DFT results

transition-state theory on RPBE with r2SCAN+rVV10's prefactor run on isolated chromium adatom on Ru(0001) at full hydrogen coverage of the fcc hollows (remark: the same calculation in r2SCAN+rVV10 missed its lab check on barriers) finished: rate per path of hopping in the easiest direction (25 °C) = 2.6e+08 s⁻¹, rate per path of hopping in the easiest direction (100 °C) = 1.7e+09 s⁻¹, rate per path of hopping in the easiest direction (250 °C) = 1.4e+10 s⁻¹, rate per path of hopping in the easiest direction (400 °C) = 4.7e+10 s⁻¹